Calculated properties

With DFT-HSE06, we obtain for the vacancy-sodium pair (Va_O–Na_Mg) in magnesium oxide (charge 0, spin 1/2, about C4v symmetry, nucleus: Mg with 5 O at 2.03 to 2.09 Å, with the most spin) a quadrupole coupling eQVzz/h of ²⁵Mg of 5.22 MHz, a field-gradient asymmetry η of 0.00, a net spin on the atom (in its Voronoi cell) of 0.156 electrons, a net s spin on the atom (in its PAW sphere) of 0.007 electrons, a net p spin on the atom (in its PAW sphere) of 0.009 electrons and a net d spin on the atom (in its PAW sphere) of 0.004 electrons.